In3PSb2 (I4/mmm) (at 2 GPa) was studied in PET-MAD-S 1.6 (machine-learned potential), where its mean atomic volume equals 24.9 Å3/atom. Sn4S7Se (R3m) was studied in PET-MAD-S 1.6 (machine-learned potential) (remark: without LO-TO splitting), where its top zone-centre optical mode equals 321 1/cm. Within DFT (PBEsol), zinc blende Sn0.5Ge0.5 is found to have a mean atomic volume of 29.9 Å3/atom. GeTi3C3Sn (P3m1) was studied in rev-vdW-DF2 (remark: doubtful: it includes the strain energy of another functional's geometry), where its formation energy equals -0.05 eV/atom.